## orthorhombic PtSi [Pnma, No. 62], (100) surface, film thickness 11.1 Å
revPBE results
remark: doubtful: it includes the strain energy of another functional's geometry
surface energy per unit area: 1.40 J/m^2

## Mg2SnZnO4 [I4mm], (110) surface, 8.7 Å film
PBE results
remark: doubtful: it includes the strain energy of another functional's geometry
surface energy per unit area: 0.21 J/m^2

## VReSi4 [C2/m, No. 12], (100) surface, film thickness 15.3 Å
PBE results
remark: doubtful: it includes the strain energy of another functional's geometry
surface energy per unit area: 2.45 J/m^2

## cubic Rb2Se, (111) surface, film thickness 4.6 Å
r²SCAN+rVV10 results
remark: doubtful: it includes the strain energy of another functional's geometry
surface energy per unit area: 0.20 J/m^2